Formula  System  Theory  Remark  log10 of the forward rate constant in site⁻¹ s⁻¹ at 200 °C and unit coverages  log10 of the forward rate constant in site⁻¹ s⁻¹ at 300 °C and unit coverages  log10 of the forward rate constant in site⁻¹ s⁻¹ at 400 °C and unit coverages
reaction Si2H6* + F* → SiH3SiH2* + HF* on Mo(321) precovered with 10.8 F per nm²  lateral cell area: 1.11 nm²  harmonic transition-state theory on optB88-vdW//rev-vdW-DF2  the same calculation in rev-vdW-DF2 missed its lab check on clean surfaces' barriers; an adsorbate has partly split; an adsorbed state may be short-lived; it may split as it lands; the barrier may be far too high, as the path may not begin at the reactant's lowest pose  -5.7  -2.0  0.7
the reaction CH3CH* + O* → CH3C* + OH* on Ir(100)  -  harmonic transition-state theory on rev-vdW-DF2  this method missed its lab check on barriers; a lower minimum lies just before the saddle  10.0  10.5  10.8